## polar orthorhombic (Pca21) ZrO2 with N on 1.56% of the anion sites and F on 1.56% of the anion sites, unstressed Zr$_{32}$O$_{62}$NF supercell, single-domain, long axis labelled 1, positive 3 along the polarization relative to the fluorite parent phase
GGA-PBEsol results
remark: not checked against measurements
d33 piezoelectric coefficient: -2.1 pm/V
d31 piezoelectric coefficient: -2.3 pm/V
d32 piezoelectric coefficient: -3.0 pm/V
d15 piezoelectric coefficient: -3.1 pm/V
d24 piezoelectric coefficient: 9.2 pm/V
piezoelectric strain coefficient d33,f of a laterally clamped film, along c: -3.80 pm/V

## wurtzite GaN with Lu on 33.3% of the cation sites, stress-free, one quasi-random Ga32Lu16N48 cell, single domain
HSE results
remark: the same calculation in r2SCAN+rVV10 missed its lab check
d33 piezoelectric coefficient: 13.5 pm/V
d31 piezoelectric coefficient: -5.5 pm/V
d15 piezoelectric coefficient: -3.8 pm/V
piezoelectric strain coefficient d33,f of a laterally clamped film, along c: 7.69 pm/V

## polar orthorhombic (Pca21) Hf0.5Zr0.5O2 with Bi on 12.5% of the cation sites and compensating vacancies on 3.12% of the O sites, stress-free, one quasi-random Hf14Zr14Bi4O62 cell, single domain, axis 1 the long one and 3 along the polarization as counted from fluorite
r²SCAN results
remark: not checked against measurements
d33 piezoelectric coefficient: -2.6 pm/V
d31 piezoelectric coefficient: -6.0 pm/V
d32 piezoelectric coefficient: -3.0 pm/V
d15 piezoelectric coefficient: -10.4 pm/V
d24 piezoelectric coefficient: 8.0 pm/V
piezoelectric strain coefficient d33,f of a laterally clamped film, along c: -5.14 pm/V

## wurtzite AlN alloyed with La at 4.17% of the cation sites, stress-free, Al$_{46}$La$_2$N$_{48}$ SQS supercell, one configuration, monodomain
DFT-LDA results
remark: the same calculation in r2SCAN+rVV10 missed its lab check
d33 piezoelectric coefficient: 6.8 pm/V
d31 piezoelectric coefficient: -2.8 pm/V
d15 piezoelectric coefficient: -4.6 pm/V
piezoelectric strain coefficient d33,f of a laterally clamped film, along c: 4.95 pm/V

## Mg and Ta co-doped wurtzite GaN (16.7% and 8.33% of cation sites, respectively), stress-free, Ga$_{36}$Mg$_8$Ta$_4$N$_{48}$ SQS supercell, one configuration, monodomain
DFT-LDA results
remark: the same calculation in r2SCAN+rVV10 missed its lab check
d33 piezoelectric coefficient: 5.1 pm/V
d31 piezoelectric coefficient: -2.2 pm/V
d15 piezoelectric coefficient: -3.6 pm/V
piezoelectric strain coefficient d33,f of a laterally clamped film, along c: 3.60 pm/V

## Be and Ti co-doped wurtzite AlN (16.7% and 16.7% of cation sites, respectively), stress-free, Al$_{32}$Be$_8$Ti$_8$N$_{48}$ SQS supercell, one configuration, monodomain
GGA-PBEsol results
remark: the same calculation in r2SCAN+rVV10 missed its lab check
d33 piezoelectric coefficient: 16.1 pm/V
d31 piezoelectric coefficient: -5.4 pm/V
d15 piezoelectric coefficient: -1.5 pm/V
piezoelectric strain coefficient d33,f of a laterally clamped film, along c: 10.44 pm/V

## B and Gd co-doped wurtzite AlN (12.5% and 12.5% of cation sites, respectively), stress-free, Al$_{36}$B$_6$Gd$_6$N$_{48}$ SQS supercell, one configuration, monodomain
DFT-LDA results
remark: the same calculation in r2SCAN+rVV10 missed its lab check
d33 piezoelectric coefficient: 10.4 pm/V
d31 piezoelectric coefficient: -4.7 pm/V
d15 piezoelectric coefficient: -6.3 pm/V
piezoelectric strain coefficient d33,f of a laterally clamped film, along c: 5.93 pm/V

## Zn and Hf co-doped wurtzite GaN (16.7% and 16.7% of cation sites, respectively), stress-free, Ga$_{32}$Zn$_8$Hf$_8$N$_{48}$ SQS supercell, one configuration, monodomain
GGA-PBEsol results
remark: the same calculation in r2SCAN+rVV10 missed its lab check
d33 piezoelectric coefficient: 9.3 pm/V
d31 piezoelectric coefficient: -3.7 pm/V
d15 piezoelectric coefficient: -3.6 pm/V
piezoelectric strain coefficient d33,f of a laterally clamped film, along c: 6.09 pm/V

## Li and V co-doped wurtzite AlN (4.17% and 4.17% of cation sites, respectively), stress-free, Al$_{44}$Li$_2$V$_2$N$_{48}$ SQS supercell, one configuration, monodomain
DFT-LDA results
remark: the same calculation in r2SCAN+rVV10 missed its lab check
d33 piezoelectric coefficient: 7.6 pm/V
d31 piezoelectric coefficient: -3.0 pm/V
d15 piezoelectric coefficient: -2.9 pm/V
piezoelectric strain coefficient d33,f of a laterally clamped film, along c: 5.53 pm/V

## polar Pca2₁ Hf$_{0.5}$Zr$_{0.5}$O$_2$ with cation-site fractions of 6.25% Ba and 12.5% Ta, cell and ions relaxed to zero stress, single Hf$_{13}$Zr$_{13}$Ta$_4$Ba$_2$O$_{64}$ SQS cell, single-domain state, 1 along the long axis, 3 along P measured from the fluorite phase
GGA-PBEsol results
remark: not checked against measurements
d33 piezoelectric coefficient: -2.1 pm/V
d31 piezoelectric coefficient: -4.7 pm/V
d32 piezoelectric coefficient: -3.9 pm/V
d15 piezoelectric coefficient: -4.0 pm/V
d24 piezoelectric coefficient: 7.6 pm/V
piezoelectric strain coefficient d33,f of a laterally clamped film, along c: -4.78 pm/V

## polar Pca2₁ Hf$_{0.5}$Zr$_{0.5}$O$_2$ with cation-site fractions of 12.5% Sc and 12.5% Ta, cell and ions relaxed to zero stress, single Hf$_{12}$Zr$_{12}$Sc$_4$Ta$_4$O$_{64}$ SQS cell, single-domain state, 1 along the long axis, 3 along P measured from the fluorite phase
DFT-LDA results
remark: not checked against measurements
d33 piezoelectric coefficient: -2.8 pm/V
d31 piezoelectric coefficient: -1.9 pm/V
d32 piezoelectric coefficient: -2.2 pm/V
d15 piezoelectric coefficient: -2.5 pm/V
d24 piezoelectric coefficient: 7.9 pm/V
piezoelectric strain coefficient d33,f of a laterally clamped film, along c: -4.14 pm/V

## Li and Y co-doped wurtzite ZnO (4.17% and 4.17% of cation sites, respectively), stress-free, Zn$_{44}$Li$_2$Y$_2$O$_{48}$ SQS supercell, one configuration, monodomain
HSE results
remark: the same calculation in r2SCAN+rVV10 missed its lab check
d33 piezoelectric coefficient: 14.5 pm/V
d31 piezoelectric coefficient: -6.6 pm/V
d15 piezoelectric coefficient: -10.5 pm/V
piezoelectric strain coefficient d33,f of a laterally clamped film, along c: 7.37 pm/V